DFT results

At the TASK on r2SCAN geometries level, the I<sub>1</sub> stacking fault on (0001) in aluminum nitride (P6<sub>3</sub>mc, No. 186) (3% tensile strain normal to the plane, including the work done against the constant normal stress, periodic repeat of 49 Å) (remark: not checked against measurements) shows a computed band gap narrowing of 0.094 eV, a valence band edge relative to the perfect crystal's of 0.063 eV and a conduction band edge relative to the perfect crystal's of -0.031 eV. At the HSE06 on r2SCAN geometries level, the I3 (T2) stacking fault on (0001) in InP (P63mc) (repeated every 55 Å) (remark: a shift away from the gap comes only from the repetition) shows a computed band gap narrowing of 0.011 eV, a valence band edge relative to the perfect crystal's of -0.003 eV and a conduction band edge relative to the perfect crystal's of -0.014 eV. According to TASK on r2SCAN geometries, the I<sub>2</sub> stacking fault on (0001) in indium nitride (P6<sub>3</sub>mc, No. 186) (3% out-of-plane compression, with work against the resulting constant stress counted in the energy, periodic array with 50 Å spacing) (remark: not checked against measurements) has a computed band gap narrowing of 0.079 eV, a valence band edge relative to the perfect crystal's of 0.026 eV and a conduction band edge relative to the perfect crystal's of -0.052 eV. According to HSE06 on r2SCAN geometries, the I<sub>1</sub> stacking fault on (0001) in gallium nitride (P6<sub>3</sub>mc, No. 186) (3% out-of-plane compression, with work against the resulting constant stress counted in the energy, periodic array with 48 Å spacing) (remark: not checked against measurements) has a computed band gap narrowing of 0.030 eV, a valence band edge relative to the perfect crystal's of 0.006 eV, a conduction band edge relative to the perfect crystal's of -0.023 eV and a computed band gap without the fault of 3.404 eV. According to HSE06 on r2SCAN geometries, the (4,2) single Shockley-type stacking fault on (0001) in silicon carbide (P6<sub>3</sub>mc, No. 186) (6H polytype, Zhdanov notation read towards the Si face, 2% biaxial compressive strain in the plane, fault repeat distance 45 Å) (remark: not checked against measurements; a shift away from the gap comes only from the repetition) has a computed band gap narrowing of 0.180 eV, a valence band edge relative to the perfect crystal's of -0.004 eV and a conduction band edge relative to the perfect crystal's of -0.184 eV. At the TASK on r2SCAN geometries level, the prismatic stacking fault (PSF) on the (11-20) plane of gallium arsenide (P6<sub>3</sub>mc, No. 186) (R = 1/2[1-101], 30 Å between successive fault planes) (remark: not checked against measurements; a shift away from the gap comes only from the repetition) shows a computed band gap narrowing of 0.037 eV, a valence band edge relative to the perfect crystal's of 0.044 eV and a conduction band edge relative to the perfect crystal's of 0.006 eV. At the r²SCAN level, the APB on (110) in cadmium telluride (F-43m, No. 216) (rigidly shifted along the boundary plane from the ideal structure, periodicity 30 Å) (remark: not checked against measurements) shows a computed band gap narrowing of 0.652 eV, a valence band edge relative to the perfect crystal's of 0.479 eV and a conduction band edge relative to the perfect crystal's of -0.173 eV. According to TASK on r2SCAN geometries, the APB on (110) in boron nitride (F-43m, No. 216) (one fault every 30 Å, translated parallel to the plane from the ideal position, stretched 3% perpendicular to it at constant stress, mechanical work included) (remark: not checked against measurements) has a computed band gap narrowing of 1.398 eV, a valence band edge relative to the perfect crystal's of 1.251 eV and a conduction band edge relative to the perfect crystal's of -0.148 eV. According to HSE06 on r2SCAN geometries, the I2 stacking fault on (0001) in CdS (P63mc) (under 3% tensile strain along the plane's normal, counting the work against that constant stress, repeated every 49 Å) (remark: not checked against measurements) has a computed band gap narrowing of 0.015 eV, a valence band edge relative to the perfect crystal's of 0.004 eV, a conduction band edge relative to the perfect crystal's of -0.011 eV and a computed band gap without the fault of 2.052 eV. At the r²SCAN level, the APB on (110) in aluminum arsenide (F-43m, No. 216) (faults at 30 Å intervals, with lateral offset from the ideal structure, compressive in-plane strain of 2% along both axes) (remark: not checked against measurements) shows a computed band gap narrowing of 0.353 eV, a valence band edge relative to the perfect crystal's of 0.292 eV and a conduction band edge relative to the perfect crystal's of -0.062 eV. According to r²SCAN, the intrinsic-type stacking fault on the (111) plane of gallium phosphide (F-43m, No. 216) (2% biaxial tensile strain in the plane, periodic repeat of 44 Å) (remark: not checked against measurements; a shift away from the gap comes only from the repetition) has a computed band gap narrowing of 0.115 eV, a valence band edge relative to the perfect crystal's of -0.010 eV and a conduction band edge relative to the perfect crystal's of -0.124 eV. At the r²SCAN level, the antiphase boundary on (110) in ZnS (F-43m) (after sliding sideways from the ideal structure, under 2% compressive biaxial strain in the plane, repeated every 31 Å) (remark: not checked against measurements) shows a computed band gap narrowing of 1.734 eV, a valence band edge relative to the perfect crystal's of 1.013 eV and a conduction band edge relative to the perfect crystal's of -0.720 eV.